DFT results

At the optB86b-vdW level, triclinic AgNbI2Cl6 (No. 2) (no spin) shows a crystallographic density Dx of 3.87 g/cm3.
According to r2SCAN, of the electrons alone, at long wavelengths, tetragonal Na2CdF4 (No. 122) has an optical refractive index of 1.498 and a birefringence of 0.024.
At the r²SCAN level, hexagonal ordered W0.5Mo0.5B2 (No. 187) shows a V/N of 9.5 A^3/atom.
According to r2SCAN, from the Fermi surface, tetragonal Hg16Pb7Se5 (No. 123) has a mean plasma energy ħω_p of 4.03 eV.
According to r²SCAN, monoclinic potassium iodate (KIO3) (No. 7) has a magnetic moment per atom of 0.00 μB per atom.
At the HSE06 level, Ba2TiO4 (I4/mmm) shows a magnetic moment per atom of 0.00 μB per atom.
According to r²SCAN, BaLa4Ti4O15 (P-3c1) has a shear modulus of elasticity of 83 GPa and a Young's modulus (Y) of 214 GPa.
According to r²SCAN, tetragonal Zn2AlSiP4 (No. 121) has a magnetic moment per atom of 0.00 μB per atom.
At the r²SCAN level, monoclinic tritin octafluoride (Sn3F8) (No. 12) shows a crystallographic density Dx of 4.74 g/cm3, an energy above the convex hull of competing phases of 21 meV/atom and a crystal binding energy relative to isolated atoms of 4.08 eV/atom.
At the r2SCAN+rVV10 level, Nb2Se3 (P21/m) shows a hyperbolic bandwidth of 0.00 eV, a CIELAB chroma C*ab of 1, a lightness in CIE L*a*b* colour space of 68, a CIELAB a* of 1, a color coordinate b* of 0.00 and a plasma energy (minimum over polarisation directions) of 1.29 eV.
At the r2SCAN+rVV10 level, SrNiPdAs2 (I4/mmm) shows a maximum directional plasma frequency ωp,max of 4.30 eV and a plasma frequency anisotropy (ωp,max − ωp,min) of 2.33 eV.
In the lab, Ba2ScSbO6 (tetragonal) shows a density of 6.54 g/cm³. At the r²SCAN level, cubic Ba2ScSbO6 (No. 225) shows a crystallographic density Dx of 6.42 g/cm3, an energy above the convex hull of competing phases of -126 meV/atom and a crystal binding energy relative to isolated atoms of 5.72 eV/atom.